Calculated properties

According to r²SCAN, the 193Ir Mössbauer spectrum of La5Ir2Sn2 (space group Cmce) has an isomeric shift of iridium referred to Ir metal of 2.49 mm/s.
According to r²SCAN, the Mössbauer hyperfine parameters of 193Ir in LaNiIrAl5 (space group #44) has an isomeric shift of iridium referred to Ir metal of 1.18 mm/s.
At the r²SCAN level, the Mössbauer hyperfine parameters of 193Ir in LaIrPH (space group #129) shows an isomeric shift of iridium referred to Ir metal of -0.52 mm/s.
According to r²SCAN, the Mössbauer hyperfine parameters of 193Ir in Ir2HfAl (space group #123) has an isomeric shift of iridium referred to Ir metal of 0.39 mm/s.